Calculated properties

cubic gallium(III) arsenide (space group F-43m), uniaxial tension along [100] superimposed on a constant hydrostatic pressure of 4 GPa, other stress components relaxed, stress and strain relative to the hydrostatic state by DFT-r2SCAN → distance between the Ga-As neighbours that the load stretches most (at 12.5% tensile strain) 2.469 Å, distance between the Ga-As neighbours that the load stretches most (at 15% tensile strain) 2.484 Å, distance between the Ga-As neighbours that the load stretches most (at 17.5% tensile strain) 2.501 Å, distance between the Ga-As neighbours that the load stretches most (at 20% tensile strain) 2.518 Å, distance between the Ga-As neighbours that the load stretches most (at 22.5% tensile strain) 2.535 Å, distance between the Ga-As neighbours that the load stretches most (at 25% tensile strain) 2.553 Å